Computed values

When a Zr_Al-H_i pair in w-aluminum nitride (charge +1, spin 1/2, about Cs symmetry, nucleus: Al with 4 N at 1.88 to 1.90 Å, 3.63 Å from the atom with the most spin) is calculated with HSE06 (remark: this charge is never the stable one; the isotropic part lacks core polarization), the isotropic ²⁷Al hyperfine coupling a is 8.23 MHz and the axial ²⁷Al hyperfine coupling b (A∥ = a + 2b) is 0.83 MHz.
When a Cl_O-Y_Al pair in α-alumina (charge +2, spin 1/2, about C1 symmetry, nucleus: Al with 6 O at 1.84 to 1.96 Å, 1.93 Å from the atom with the most spin) is calculated with r2SCAN on HSE06 geometries (remark: the isotropic part lacks core polarization), the isotropic ²⁷Al hyperfine coupling a is -15.1 MHz and the axial ²⁷Al hyperfine coupling b (A∥ = a + 2b) is 1.31 MHz.